First-principles data

BrMn2Sb [R3m, #160] by rev-vdW-DF2 → ρ 5.763 g/cc, average nearest-neighbor distance 2.542 angstrom, a-axis lattice constant 3.720 angstrom, unit-cell edge length c 22.47 angstrom, ⟨d⟩ from the Sb site to its 3 NNs 2.637 angstrom
AlAsBiIn [Pmm2, #25], -1% (100) biaxial strain by DFT (PBEsol) → strain energy Es 1.835 meV per atom, ⟨σ∥⟩ (tension positive) -0.979 GPa
CuHgO3Zn [Cm, #8], under 8 GPa pressure by RPBE → cell volume per atom 11 Å3/atom
Ge5Si9 [R3m], +1.5% uniaxial strain along [0001] by DFT-LDA → cell volume per atom 21 Å3/atom